Simulation summary

amorphous Ga-Zn oxide (Ga:Zn = 2:1), O atom (neighbours Ga at 1.82 Å (which has 4 O), Ga at 1.92 Å (5 O), Ga at 1.94 Å (4 O); 2.7 Å from the defect) at an O vacancy (charge 0; the missing O was bonded to 2 Ga and 1 Zn; nearest metals Zn at 1.5 Å, Ga at 1.6 Å, Ga at 1.8 Å, Ga at 3.1 Å and Ga at 3.3 Å) by LAK with a full core hole on r2SCAN geometries (remark: such values missed their lab check; a learned potential made the glass) → ΔE$_{onset}$ (O K-edge XAS, relative to the same atom without the defect) -0.45 eV, centre-of-gravity shift of the O K-edge absorption spectrum with respect to the same atom in the defect-free cell 0.04 eV